V5Mn4C2 (I4/mmm) was studied in r2SCAN, where its net moment equals 0.4 μB per atom.

gallium germanide (Ga₅Ge₂) (Pbca) was studied in r2SCAN, where its net moment equals 0.0 μB per atom.

Within r2SCAN+U, Fe2O(PO4) (C2/c) is found to have a net moment of 0.0 μB per atom.

Within r2SCAN+U+rVV10, NaFeI4 (I-4) is found to have a net moment of 0.0 μB per atom.